Calculated properties

| Crystal | Symmetry | Method | Band gap of the bands used, in HSE06 with spin-orbit coupling [eV] |
|---|---|---|---|
| Sc2Se2S | C2/m, monoclinic | r2SCAN's bands fitted to HSE06's (with spin-orbit coupling) | 1.41 |